With SevenNet-0 (machine-learned potential), we obtain for SnGeN2 (space group P21/c) a lowest zone-center optical phonon frequency (negative if imaginary) of 66.19 cm-1. With LDA, we obtain for PbSnSSe (space group No. 160) a lowest zone-center optical phonon frequency (negative if imaginary) of 23.06 cm-1. With GGA-PBEsol, we obtain for GaSc₄Y₃N₈ (space group No. 47) a lowest zone-center optical phonon frequency (negative if imaginary) of -91.76 cm-1. Calculations on In2GaAlO6 (space group P-6m2) with GGA-PBEsol yield a lowest zone-center optical phonon frequency (negative if imaginary) of 86.85 cm-1. Calculations on ZrHfPb₂O₆ (space group No. 123) (P = 6 GPa) with GGA-PBEsol yield a lowest zone-center optical phonon frequency (negative if imaginary) of -128.4 cm-1. With EAM (force field), we obtain for Al₆WTi (space group No. 12) (remark: doubtful: it relaxed to a cell whose proportions differ from the given one's by over 8%) a lowest zone-center optical phonon frequency (negative if imaginary) of 76.13 cm-1. Calculations on hexagonal indium(III) nitride (under uniaxial strain of -1% in the [0001] direction) with PET-MAD-S 1.6 (machine-learned potential) yield a lowest zone-center optical phonon frequency (negative if imaginary) of 88.18 cm-1. With PET-OMat-S (machine-learned potential), we obtain for NbWCo4 (space group F-43m) a lowest zone-center optical phonon frequency (negative if imaginary) of -56.57 cm-1. With GGA-PBEsol, we obtain for Ag₂Ba₂PAs (space group No. 187) a lowest zone-center optical phonon frequency (negative if imaginary) of 68.69 cm-1. Calculations on Ba2OBr2 (space group Cmmm) with SevenNet-0 (machine-learned potential) yield a lowest zone-center optical phonon frequency (negative if imaginary) of 25.37 cm-1. Calculations on B2 nickel monoaluminide (space group No. 221) (under uniaxial strain of +1% in the [111] direction) with GGA-PBE yield a lowest zone-center optical phonon frequency (negative if imaginary) of 276.1 cm-1. Calculations on Sn₅S₃Se₂ (space group No. 44) with MACE-MPA-0 (machine-learned potential) yield a lowest zone-center optical phonon frequency (negative if imaginary) of -33.46 cm-1. Calculations on a sheet of MoSe2 (+2% uniaxial strain in its plane, at right angles to a shortest lattice vector) with PET-OMAD-S (machine-learned potential) yield a lowest zone-center optical phonon frequency (negative if imaginary) of 161.1 cm-1. With PET-OMat-S (machine-learned potential), we obtain for lanthanum oxyselenide (space group No. 164) (-3% biaxial (0001) strain at constant perpendicular cell length) a lowest zone-center optical phonon frequency (negative if imaginary) of 104.9 cm-1. Calculations on L10 PtZn (space group P4/mmm) (-2.4% biaxial strain in the (001) plane) with GGA-PBE yield a lowest zone-center optical phonon frequency (negative if imaginary) of 141.8 cm-1. With SevenNet-l3i5 (machine-learned potential), we obtain for LiBSiS₄ (space group No. 82) a lowest zone-center optical phonon frequency (negative if imaginary) of 122.2 cm-1.